Calculated properties

Al8NiY2 (P4/mmm), neutral Ni-on-Al antisite defect (site 3 of 3), 33-atom supercell, elemental reference states by r²SCAN+rVV10 (remark: doubtful: it includes the strain energy of another functional's geometry) → formation energy E_f 0.49 eV
In4CuAg (Cccm), neutral native Cu interstitial, 36-atom supercell, elemental reference states by DFT-r2SCAN → formation energy E_f 0.69 eV